First-principles data

| Formula | Symmetry | Case | Method | Remark | Result |
|---|---|---|---|---|---|
| Sc$_2$RuZn$_2$ | I4/mmm, tetragonal | - | r2SCAN+SOC | doubtful | electronic density of states near the Fermi level (within about 0.2 eV) 0.278 states/eV per atom |
| Hf2Zr2SSe7 | P3m1 | - | optB88-vdW | - | computed widest band gap in the vicinity of the Fermi level 0.385 eV; computed energy gap between occupied and unoccupied states 0.385 eV |
| MgY$_3$Sc$_3$Se$_8$ | R$\bar{3}$m, rhombohedral | neutral interstitial C, pure-element reservoirs, 30-atom supercell | HSE06 hybrid DFT | doubtful: it includes the strain energy of another functional's geometry | defect formation enthalpy ΔH$_f$ 2.80 eV |
| rock-salt PbS | - | substitutional Nb impurity at the Pb site, on 1 of 16 sublattice sites | LAK | - | net spin magnetic moment per cell 3 Bohr magnetons; largest atomic spin magnetic moment 2.145 Bohr magnetons |
| Mn$_5$FeCo$_6$ (010) surface | Cmmm, orthorhombic | d$_{slab}$ = 6.0 Å | r2SCAN+rVV10 | - | electronic density of states near the Fermi level (within about 0.2 eV) 0.527 states/eV per atom; spin polarization around the Fermi energy -25.82 %; largest atomic spin magnetic moment 3.693 Bohr magnetons |
| Ti$_5$Cu$_3$Al$_2$ | P3m1, trigonal | neutral Al-on-Cu antisite (site 2 of 3), simulation box of 40 atoms | HSE06 hybrid DFT | - | electronic density of states near the Fermi level (within about 0.4 eV) 0.527 states/eV per atom |
| TaMo$_3$S$_7$Se | P3m1, trigonal | substitutional P impurity at the Se site, on 1 of 4 sublattice sites | rVV10 | - | substitutional energy 1.16 eV |
| TaCoGe | F$\bar{4}$3m, cubic | substitutional Ru impurity at the Co site, on 1 of 8 sublattice sites | DFT-LDA | - | computed widest band gap in the vicinity of the Fermi level 0.867 eV; computed energy gap between occupied and unoccupied states 0.000 eV |
| YSc2Hf3N6 | C2/m | (010) surface, 4.8 Å film | PET-MAD-S 1.6 (machine-learned potential) | - | surface formation energy 3.31 J/m2 |
| BaAgI$_3$ | C2/m, monoclinic | - | r2SCAN+D4 | - | electron band mass 0.39 m₀ |
| ZrV$_2$N$_4$ | Cmcm, orthorhombic | - | DFT (PBEsol) | - | mean atomic volume 9.5 Å^3/atom |
| HfPt$_2$O$_6$ (10$\bar{1}$1) surface | P$\bar{3}$1m, trigonal | d$_{slab}$ = 12.5 Å | HSE06 hybrid DFT | - | computed direct band gap 1.738 eV |
| La$_8$Sn$_5$P | I$\bar{4}$, tetragonal | neutral Sn interstitial, pure-element reservoirs, 28-atom supercell | MACE-MPA-0 (machine-learned potential) | - | defect formation enthalpy ΔH$_f$ 0.59 eV |
| AgH$_2$SO$_5$ | P$\bar{1}$, triclinic | neutral H vacancy (site 1 of 2), pure-element reservoirs, 36-atom supercell | PET-OMat-S (machine-learned potential) | - | defect formation enthalpy ΔH$_f$ 2.42 eV |
| Ti$_4$AgC$_3$ | P6$_3$/mmc, hexagonal | - | DFT (PBEsol) | - | C$_{33}$ 307.3 GPa; C$_{44}$ 59.91 GPa; Poisson's ratio (Voigt–Reuss–Hill average) 0.275 |
| ordered Mg$_{0.5}$Zn$_{0.5}$In$_2$SiN$_4$ | Amm2, orthorhombic | - | r2SCAN meta-GGA | - | density 5.788 g/cm3; average nearest-neighbor distance 1.900 Å; lattice parameter a 6.718 Å; length of lattice vector b 6.718 Å; unit-cell parameter c 9.118 Å; mean Mg–neighbor distance (4 nearest neighbors) 2.120 Å |
| ordered Mg$_{0.25}$Cd$_{0.75}$Te | Pmm2, orthorhombic | - | DFT (PBEsol) | - | computed widest band gap in the vicinity of the Fermi level 1.030 eV; computed energy gap between occupied and unoccupied states 1.030 eV |
| Nb$_8$Ir (110) surface | I4/mmm, tetragonal | d$_{slab}$ = 13.7 Å | r2SCAN meta-GGA | - | E$_{vac}$ − E$_F$ 4.56 eV |
| Fr$_2$SnI$_4$ (100) surface | I4/mmm, tetragonal | d$_{slab}$ = 15.3 Å | HSE06 hybrid DFT | - | computed E$_{gap}$ 1.76 eV |
| Sc2AgGa | Fm-3m | neutral Sc vacancy, 32-atom cell, from the pure elements | TM | doubtful: it includes the strain energy of another functional's geometry | defect formation enthalpy ΔH$_f$ 2.49 eV |
| BaIrGe | P213 | - | rev-vdW-DF2 | doubtful: it includes the strain energy of another functional's geometry | enthalpy of formation -0.58 eV atom⁻¹ |
| La$_3$RhAu | Cmcm, orthorhombic | - | r2SCAN meta-GGA | - | mean atomic volume 30.1 Å^3/atom |
| Ga$_4$Al$_2$BP$_7$ | R3m, rhombohedral | substitutional Cd impurity at the Ga site (site 4 of 4), on 1 of 16 sublattice sites | HSE06 hybrid DFT | - | computed energy gap between occupied and unoccupied states 0.000 eV |
| Rh$_3$NiAl$_4$ | P4/mmm, tetragonal | - | r2SCAN meta-GGA | - | electronic density of states near the Fermi level (within about 0.4 eV) 0.352 states/eV per atom |